DFT results

Task: estimate the PBEsol result for Ti3FeN [Pm-3m].
Answer: magnetic moment 0.37 μB per atom

Task: estimate the r2SCAN+U result for Co3TaO6 [R3].
Answer: magnetic moment 0.00 μB per atom

Q: What does r2SCAN give for hexagonal Fe<sub>6</sub>MoTa<sub>2</sub> [P6<sub>3</sub>/mmc]?
A: The magnetic moment is 1.57 μB per atom.

Task: estimate the r2SCAN+U result for monoclinic NiYBaO<sub>4</sub> [P2<sub>1</sub>/c] (remark: the magnetic order is undecided).
Answer: magnetic moment 0.14 μB per atom